DFT results

HSE06 + SOC predicts that BaSiTe₃ [P1̄] has an intrinsic conductivity normalised by the relaxation time τ at 900 K of 0.0015 ×10¹⁸ per Ω m s. r²SCAN + SOC gives TmPdAs [Pnma] (remark: The undoped crystal's own electrons and holes change the coefficient by 10 μV/K or more up to 10¹⁹ per cm³ at 300 K, up to 10²⁰ at 600 K and up to 10²⁰ at 900 K, and the second set's often at heavier doping and lower temperature too. Those values, of which some even have their sign reversed, hang on the gap, and on giving electrons and holes the same relaxation time. r2SCAN usually makes a gap too narrow. In the DFT code and without spin-orbit coupling, HSE06 gives these bands no gap) an undoped conductivity σ along lattice vector c divided by scattering time τ at 300 K of 1.7 ×10¹⁸ per Ω m s, an undoped conductivity σ along lattice vector c divided by scattering time τ at 600 K of 5.0 ×10¹⁸ per Ω m s and an undoped conductivity σ along lattice vector c divided by scattering time τ at 900 K of 8.8 ×10¹⁸ per Ω m s. HSE06 gives SmCuPb [P6₃mc] an intrinsic conductivity normalised by the relaxation time τ at 300 K of 82 ×10¹⁸ per Ω m s, an intrinsic conductivity normalised by the relaxation time τ at 600 K of 83 ×10¹⁸ per Ω m s and an intrinsic conductivity normalised by the relaxation time τ at 900 K of 84 ×10¹⁸ per Ω m s. HSE06 + SOC predicts that InSbSe₄ [P2/m] has an intrinsic σ/τ along the most conductive axis at 300 K of 0.35 ×10¹⁸ per Ω m s, an intrinsic σ/τ along the most conductive axis at 600 K of 2.5 ×10¹⁸ per Ω m s, an intrinsic σ/τ along the most conductive axis at 900 K of 5.6 ×10¹⁸ per Ω m s, an undoped σ/τ along the second-best conducting axis at 300 K of 0.25 ×10¹⁸ per Ω m s, an undoped σ/τ along the second-best conducting axis at 600 K of 2.0 ×10¹⁸ per Ω m s and an undoped σ/τ along the second-best conducting axis at 900 K of 5.6 ×10¹⁸ per Ω m s. HSE06 + SOC predicts that BiSb3Te6 [Cm] has an intrinsic conductivity normalised by the relaxation time τ at 300 K of 0.17 ×10¹⁸ per Ω m s, an intrinsic conductivity normalised by the relaxation time τ at 600 K of 1.9 ×10¹⁸ per Ω m s and an intrinsic conductivity normalised by the relaxation time τ at 900 K of 5.0 ×10¹⁸ per Ω m s. HSE06 + SOC gives Cu2ZrTeS2 [C2/m] an intrinsic conductivity normalised by the relaxation time τ at 300 K of 7.3e-06 ×10¹⁸ per Ω m s, an intrinsic conductivity normalised by the relaxation time τ at 600 K of 0.011 ×10¹⁸ per Ω m s and an intrinsic conductivity normalised by the relaxation time τ at 900 K of 0.16 ×10¹⁸ per Ω m s. r²SCAN + SOC predicts that CuGaOS [P2₁/c] (remark: The undoped crystal's own electrons and holes change the coefficient by 10 μV/K or more up to 10¹⁹ per cm³ at 600 K and up to 10²⁰ at 900 K, and the second set's often at heavier doping and lower temperature too. Those values, of which some even have their sign reversed, hang on the gap, and on giving electrons and holes the same relaxation time. r2SCAN usually makes a gap too narrow. HSE06 gives these bands a gap of 1.33 eV) has an intrinsic σ/τ along the most conductive axis at 300 K of 0.00087 ×10¹⁸ per Ω m s, an intrinsic σ/τ along the most conductive axis at 600 K of 0.14 ×10¹⁸ per Ω m s, an intrinsic σ/τ along the most conductive axis at 900 K of 0.90 ×10¹⁸ per Ω m s, an undoped σ/τ along the second-best conducting axis at 300 K of 0.00081 ×10¹⁸ per Ω m s, an undoped σ/τ along the second-best conducting axis at 600 K of 0.14 ×10¹⁸ per Ω m s and an undoped σ/τ along the second-best conducting axis at 900 K of 0.87 ×10¹⁸ per Ω m s. r²SCAN + SOC predicts that La₂AuP₂O [C2/m] (remark: The undoped crystal's own electrons and holes change the coefficient by 10 μV/K or more up to 10¹⁹ per cm³ at 300 K, up to 10²⁰ at 600 K and up to 10²⁰ at 900 K, and the second set's often at heavier doping and lower temperature too. Those values, of which some even have their sign reversed, hang on the gap, and on giving electrons and holes the same relaxation time. r2SCAN usually makes a gap too narrow. HSE06 gives these bands a gap of 0.18 eV) has an intrinsic conductivity normalised by the relaxation time τ at 300 K of 2.0 ×10¹⁸ per Ω m s, an intrinsic conductivity normalised by the relaxation time τ at 600 K of 5.9 ×10¹⁸ per Ω m s and an intrinsic conductivity normalised by the relaxation time τ at 900 K of 10 ×10¹⁸ per Ω m s.